Simulation summary

Formula & Symmetry & Theory & Remark & m$_{e}$* [m0] \\
\hline
SrVF6 & R-3m & DFT-r2SCAN & doubtful & 7.88 \\
YLuV$_{2}$Se$_{8}$ & I$\bar{4}$ & r²SCAN-L & doubtful: the gap is so narrow that the bands may be inverted & 1.32 \\
NaInH$_{4}$ & Cmcm & GAM & doubtful: it relaxed to a cell whose proportions differ from the given one's by over 8% & 0.88 \\
ordered Mg$_{0.25}$Cd$_{0.25}$Zn$_{0.5}$O & R3m & DFT-PBEsol & - & 0.14 \\
CaMgZnWO$_{6}$ & R3 & r²SCAN+D3(BJ) & - & 2.03 \\
CsAuZnTe2 & Cmme & DFT-r2SCAN & doubtful & 0.31 \\
Cu2PbGeCl6 & R-3 & DFT-r2SCAN & - & 0.55 \\
Ge$_{2}$PtS$_{6}$ & C2/m & r²SCAN+rVV10 & - & 0.54 \\
MgSn$_{3}$O$_{4}$ & Amm2 & rVV10 & - & 0.34 \\
MgAs$_{2}$ & I4$_{1}$22 & optB86b-vdW & - & 0.13 \\
Cs2AsF5 & I4mm & DFT (LDA) & - & 1.72 \\
MgZn$_{2}$Ga$_{2}$O$_{6}$ & R3m & PBEsol+U & - & 0.24 \\
KTlO & R-3m & rev-vdW-DF2 & - & 0.30 \\
strontium aluminum niobate (Sr$_{2}$AlNbO$_{6}$) & I4/m & DFT-PBEsol & - & 0.88 \\
Ga$_{4}$Al$_{2}$As$_{3}$P$_{3}$ & P3m1 & HISS & doubtful & 0.50 \\
Mg2BeHgZn2Te6 & C2 & mBJ & - & 0.23 \\